Computed values

Task: estimate the r²SCAN result for La11Ni4Sn6 (C2/m).
Answer: occupation n_5s per Sn atom 1.4, DOS-weighted average of E − EF over occupied Sn 5s states -7.05 eV, occupation n_5p per Sn atom 3.0 and DOS-weighted average of E − EF over occupied Sn 5p states -1.63 eV

Q: What does r²SCAN give for double perovskite IrNaNd2O6?
A: The occupation n_5d per Nd atom is 1.2, the Nd 5d-band center vs. VBM (occupied states) is -3.90 eV, the occupation n_5d per Ir atom is 6.3, the Ir 5d-band center vs. VBM (occupied states) is -4.56 eV, the occupation n_2p per O atom is 4.9 and the O 2p-band center vs. VBM (occupied states) is -3.45 eV.

Task: estimate the r2SCAN+rVV10 result for Se4TeTl4 (C2/m).
Answer: occupation n_6s per Tl atom 1.8, DOS-weighted average of E − EF over occupied Tl 6s states -4.96 eV, occupation n_6p per Tl atom 1.2, occupation n_5s per Te atom 2.0, DOS-weighted average of E − EF over occupied Te 5s states -11.69 eV and occupation n_5p per Te atom 3.2

Q: What does r²SCAN give for Al4Au3InLa2 (P-4m2)?
A: The occupation n_5s per In atom is 1.0, the DOS-weighted average of E − EF over occupied In 5s states is -6.37 eV, the occupation n_5p per In atom is 2.3, the DOS-weighted average of E − EF over occupied In 5p states is -3.31 eV, the occupation n_3p per Al atom is 2.2 and the DOS-weighted average of E − EF over occupied Al 3p states is -2.99 eV.

Task: estimate the r²SCAN result for La3Ag2Ga4 (C2/m).
Answer: occupation n_5d per La atom 2.1, DOS-weighted average of E − EF over occupied La 5d states -2.39 eV, occupation n_4f per La atom 0.2, DOS-weighted average of E − EF over occupied La 4f states -1.68 eV, occupation n_4d per Ag atom 9.7 and DOS-weighted average of E − EF over occupied Ag 4d states -5.38 eV

Task: estimate the r²SCAN result for O6Pb2TiZr (I4mm).
Answer: occupation n_3d per Ti atom 1.9, Ti 3d-band center vs. VBM (occupied states) -3.42 eV, occupation n_2p per O atom 4.9 and O 2p-band center vs. VBM (occupied states) -2.51 eV

Task: estimate the r2SCAN+U+rVV10 result for Br3KV (P63/mmc).
Answer: occupation n_3p per K atom 6.0, K 3p-band center vs. VBM (occupied states) -13.90 eV, occupation n_3d per V atom 3.7, V 3d-band center vs. VBM (occupied states) -0.93 eV, occupation n_4p per Br atom 5.6 and Br 4p-band center vs. VBM (occupied states) -3.00 eV

Task: estimate the r²SCAN result for CaY2 (I4/mmm).
Answer: occupation n_4d per Y atom 2.1 and DOS-weighted average of E − EF over occupied Y 4d states -0.80 eV

Task: estimate the r²SCAN result for Ni2PtS4 (Imma).
Answer: occupation n_3d per Ni atom 8.6, DOS-weighted average of E − EF over occupied Ni 3d states -2.51 eV, occupation n_5d per Pt atom 8.3, DOS-weighted average of E − EF over occupied Pt 5d states -4.66 eV, occupation n_3p per S atom 4.5 and DOS-weighted average of E − EF over occupied S 3p states -4.46 eV

Q: What does r²SCAN give for In3NbPt12 (P4/mmm)?
A: The occupation n_5p per In atom is 2.1 and the DOS-weighted average of E − EF over occupied In 5p states is -4.73 eV.

Q: What does r²SCAN give for Ni9SbTi2 (P4/mmm)?
A: The occupation n_3d per Ti atom is 2.9, the DOS-weighted average of E − EF over occupied Ti 3d states is -3.00 eV, the occupation n_3d per Ni atom is 8.9, the DOS-weighted average of E − EF over occupied Ni 3d states is -2.29 eV, the occupation n_5s per Sb atom is 1.6 and the DOS-weighted average of E − EF over occupied Sb 5s states is -11.15 eV.

Task: estimate the r2SCAN+rVV10 result for ClCuF4 (P2/c).
Answer: occupation n_3d per Cu atom 8.8, Cu 3d-band center vs. VBM (occupied states) -3.98 eV, occupation n_3p per Cl atom 4.4, Cl 3p-band center vs. VBM (occupied states) -1.69 eV, occupation n_2p per F atom 5.5 and F 2p-band center vs. VBM (occupied states) -3.72 eV

Task: estimate the r2SCAN+rVV10 result for C5H18Cl3N5O3RuS (P21).
Answer: occupation n_3p per Cl atom 5.5 and Cl 3p-band center vs. VBM (occupied states) -2.18 eV

Q: What does r²SCAN give for Mn2N2Ni (I4/mmm)?
A: The occupation n_3d per Ni atom is 8.8, the DOS-weighted average of E − EF over occupied Ni 3d states is -1.80 eV, the occupation n_3d per Mn atom is 5.3, the DOS-weighted average of E − EF over occupied Mn 3d states is -3.40 eV, the occupation n_2p per N atom is 4.4 and the DOS-weighted average of E − EF over occupied N 2p states is -5.21 eV.

Q: What does r2SCAN+rVV10 give for ordered AuTe1.5Se0.5 (P-1)?
A: The occupation n_4p per Se atom is 4.4 and the DOS-weighted average of E − EF over occupied Se 4p states is -3.75 eV.

Task: estimate the r²SCAN result for Ni2ScSn2Ta (R3m).
Answer: occupation n_3d per Sc atom 1.9, Sc 3d-band center vs. VBM (occupied states) -1.82 eV, occupation n_5d per Ta atom 4.0, Ta 5d-band center vs. VBM (occupied states) -2.33 eV, occupation n_3d per Ni atom 8.8 and Ni 3d-band center vs. VBM (occupied states) -2.28 eV

Q: What does r2SCAN+rVV10 give for C24H34Cl2N4NiO4P2S4 (P-1)?
A: The occupation n_3p per S atom is 4.5, the S 3p-band center vs. VBM (occupied states) is -2.59 eV, the occupation n_3p per Cl atom is 5.1 and the Cl 3p-band center vs. VBM (occupied states) is -4.20 eV.

Q: What does r²SCAN give for K3Pb2RbZn2 (Pm)?
A: The occupation n_4p per Rb atom is 6.0, the Rb 4p-band center vs. VBM (occupied states) is -12.62 eV, the occupation n_3p per K atom is 6.0, the K 3p-band center vs. VBM (occupied states) is -15.47 eV, the occupation n_3d per Zn atom is 10 and the Zn 3d-band center vs. VBM (occupied states) is -7.18 eV.

Q: What does r²SCAN give for Ni2PtSn (P4/mmm)?
A: The occupation n_3d per Ni atom is 8.9, the DOS-weighted average of E − EF over occupied Ni 3d states is -1.61 eV, the occupation n_5d per Pt atom is 9.1, the DOS-weighted average of E − EF over occupied Pt 5d states is -3.80 eV, the occupation n_5s per Sn atom is 1.4 and the DOS-weighted average of E − EF over occupied Sn 5s states is -8.46 eV.

Q: What does r2SCAN+rVV10 give for C15H14N2OS (P-1)?
A: The occupation n_2p per N atom is 3.4, the N 2p-band center vs. VBM (occupied states) is -5.84 eV, the occupation n_3p per S atom is 4.4 and the S 3p-band center vs. VBM (occupied states) is -1.25 eV.

Task: estimate the r²SCAN result for NbSc5 (Cmmm).
Answer: occupation n_3d per Sc atom 1.8, DOS-weighted average of E − EF over occupied Sc 3d states -1.05 eV, occupation n_4d per Nb atom 4.6 and DOS-weighted average of E − EF over occupied Nb 4d states -1.15 eV

Task: estimate the r²SCAN result for AuSr3Zn3 (C2/m).
Answer: occupation n_5d per Au atom 9.8, DOS-weighted average of E − EF over occupied Au 5d states -4.78 eV, occupation n_3d per Zn atom 10 and DOS-weighted average of E − EF over occupied Zn 3d states -7.41 eV

Task: estimate the r²SCAN result for CuGeTa4 (P4/mcc).
Answer: occupation n_5d per Ta atom 4.1, DOS-weighted average of E − EF over occupied Ta 5d states -2.21 eV, occupation n_3d per Cu atom 9.5, DOS-weighted average of E − EF over occupied Cu 3d states -4.01 eV, occupation n_4s per Ge atom 1.2 and DOS-weighted average of E − EF over occupied Ge 4s states -10.00 eV

Q: What does r²SCAN give for Ge4Nb3Zr2 (P21/c)?
A: The occupation n_4d per Zr atom is 3.1, the DOS-weighted average of E − EF over occupied Zr 4d states is -2.60 eV, the occupation n_4d per Nb atom is 4.4, the DOS-weighted average of E − EF over occupied Nb 4d states is -2.75 eV, the occupation n_4s per Ge atom is 1.2 and the DOS-weighted average of E − EF over occupied Ge 4s states is -9.75 eV.

Task: estimate the r²SCAN result for GaOScY2 (P4/mmm).
Answer: occupation n_4d per Y atom 2.1, DOS-weighted average of E − EF over occupied Y 4d states -2.35 eV, occupation n_3d per Sc atom 1.7, DOS-weighted average of E − EF over occupied Sc 3d states -2.00 eV, occupation n_4s per Ga atom 1.2 and DOS-weighted average of E − EF over occupied Ga 4s states -6.58 eV

Task: estimate the r²SCAN result for CoGa3Hf3 (C2/m).
Answer: occupation n_4p per Ga atom 2.5 and DOS-weighted average of E − EF over occupied Ga 4p states -2.83 eV

Q: What does r2SCAN+rVV10 give for C18H33N3O5 (P1)?
A: The occupation n_2p per C atom is 2.8, the C 2p-band center vs. VBM (occupied states) is -4.72 eV, the occupation n_1s per H atom is 0.7, the H 1s-band center vs. VBM (occupied states) is -4.96 eV, the occupation n_2p per O atom is 4.5 and the O 2p-band center vs. VBM (occupied states) is -3.19 eV.

Task: estimate the r²SCAN result for Au2Pd (I4/mmm).
Answer: occupation n_4d per Pd atom 9.4, DOS-weighted average of E − EF over occupied Pd 4d states -2.09 eV, occupation n_5d per Au atom 9.7 and DOS-weighted average of E − EF over occupied Au 5d states -4.06 eV

Task: estimate the r2SCAN+U+rVV10 result for Cl6H4NW (C2/c).
Answer: occupation n_3p per Cl atom 5.4 and Cl 3p-band center vs. VBM (occupied states) -2.48 eV

Task: estimate the r2SCAN+rVV10 result for Bi3Co2La7 (Cmmm).
Answer: occupation n_5d per La atom 2.2, DOS-weighted average of E − EF over occupied La 5d states -2.12 eV, occupation n_4f per La atom 0.2, DOS-weighted average of E − EF over occupied La 4f states -1.65 eV, occupation n_3d per Co atom 7.9 and DOS-weighted average of E − EF over occupied Co 3d states -2.39 eV

Q: What does r²SCAN give for AuCa6Pd2 (Immm)?
A: The occupation n_4d per Pd atom is 9.7, the DOS-weighted average of E − EF over occupied Pd 4d states is -3.04 eV, the occupation n_5d per Au atom is 9.9 and the DOS-weighted average of E − EF over occupied Au 5d states is -4.45 eV.

Task: estimate the r²SCAN result for Au2In5Sr (Immm).
Answer: occupation n_5d per Au atom 9.6, DOS-weighted average of E − EF over occupied Au 5d states -5.24 eV, occupation n_5s per In atom 1.2, DOS-weighted average of E − EF over occupied In 5s states -5.63 eV, occupation n_5p per In atom 2.2 and DOS-weighted average of E − EF over occupied In 5p states -3.54 eV